Computed values

1. Ir thermal ALD (CpIr(C2H4)2/purge/O₃/purge/H₂/purge) on Ir(111), doses: 10 Pa for 2 s then 100 Pa for 10 s then 100 Pa for 10 s, with 5 s purges: a mean-field microkinetic model on rev-vdW-DF2 (worse than guessing on published processes) (remark: this model missed its lab check; the model has no sink for the precursor's carbon, so any that stays limits growth; self-limited growth) net Ir growth per cycle at 200 °C 0.36 atoms/nm²